Calculated properties

We ran ωB97M-V//r2SCAN+rVV10 on the reaction Sn* + 4 F* + 2 C2H6(g) → Sn vacancy + SnF2(C2H5)2(g) + 2 HF(g) at a top Sn atom (originally bonded to 6 F) on SnF4(001) (1.65 nm² cell) (remark: r2SCAN+rVV10 missed its lab check on which materials etch) and found that its overall reaction energy per atom removed is 5.22 eV.